| Compound | Space group | Theory | Mean atomic volume [Å^3/atom] |
|---|---|---|---|
| Co-Cu compound Co₃Cu | I4/mmm | HSE | 11.9 |